thermally activated ALD of PtSi using PtCl2(CO)2/SiH3CH3 cycles on PtSi(011) terminated by silicon (cell edges b < a < c), doses: 10 Pa for 2 s then 100 Pa for 10 s, with 5 s purges
functional: a mean-field microkinetic model on optB88-vdW//rev-vdW-DF2 (worse than guessing on published processes)
remark: this model missed its lab check; growth from the precursor alone may be false; the model has no sink for the precursor's carbon, so any that stays limits growth; some by-products' volatility is assumed; saturation is unsure, as dense layers rebuild the surface; self-limited growth; the amount may depend on the film's assumed reach
net Pt deposition per ALD cycle at 400 °C: 16 atoms/nm²
net Si deposition per ALD cycle at 400 °C: 16 atoms/nm²